{"compound": "AgCuHgSiS4", "space_group": "I-4", "system": "(101) surface plane, half a plane of Hg termination above S", "method": "r²SCAN", "average surface energy of the two slab faces [J m⁻²]": 0.38, "isotropic part of the mean tensile surface stress [N/m]": -0.2}
{"compound": "ZnScInS4", "space_group": "Imma", "system": "(110) surface plane, half a plane of Zn termination above ScInS4", "method": "r²SCAN", "average surface energy of the two slab faces [J m⁻²]": 0.56, "energy of filled surface states above the top of the valence band [eV]": 0.56, "isotropic part of the mean tensile surface stress [N/m]": 0.3}
{"compound": "Sr2Ru2Ge2N", "space_group": "C2/m", "system": "(100) surface, ending in N over Sr and, on the other side, ending in Sr over RuGe", "method": "r²SCAN", "average surface energy of the two slab faces [J m⁻²]": 1.20, "isotropic part of the mean tensile surface stress [N/m]": 0.4}
{"compound": "Ce3Al4Si6", "space_group": "P-3m1", "system": "(0001) surface plane, Al termination above Si and Ce", "method": "r²SCAN", "average surface energy of the two slab faces [J m⁻²]": 0.90, "isotropic part of the mean tensile surface stress [N/m]": 0.4}
{"compound": "Ta3Ni2Si", "space_group": "Fd-3m", "system": "(100) surface plane, 2 Si termination above 2 Ni and, on the other side, 2 Ni termination above Ta", "method": "r²SCAN", "average surface energy of the two slab faces [J m⁻²]": 2.88, "isotropic part of the mean tensile surface stress [N/m]": 3.6}
{"compound": "CaPd3P", "space_group": "Aea2", "system": "(111) surface plane, P termination above P and Ca2Pd3 and, on the other side, Ca2Pd2 termination above Pd", "method": "r²SCAN", "average surface energy of the two slab faces [J m⁻²]": 1.20, "isotropic part of the mean tensile surface stress [N/m]": 1.2}
{"compound": "full-Heusler Fe2NbAl", "system": "(100) surface plane, 2 Fe termination above NbAl and, on the other side, NbAl termination above 2 Fe", "method": "r²SCAN", "average surface energy of the two slab faces [J m⁻²]": 3.56, "isotropic part of the mean tensile surface stress [N/m]": 3.8}
{"compound": "HgGaSbTe", "space_group": "R3m", "system": "(10-11) surface, ending in Te over Ga and, on the other side, ending in Hg over Sb", "method": "r²SCAN+rVV10", "average surface energy of the two slab faces [J m⁻²]": 0.54, "isotropic part of the mean tensile surface stress [N/m]": 0.4}